First-principles data

With HSE06 on r2SCAN geometries, we obtain for an O atom (bonded to 2 Ga and 1 Zn at 1.89 to 2.02 Å) in amorphous phase of InGaZnO$_4$ (3 K/ps quench) (defect-free quenched configuration #3) (remark: such values missed their lab check; a learned potential made the glass) a ¹⁷O C_Q of -1.88 MHz.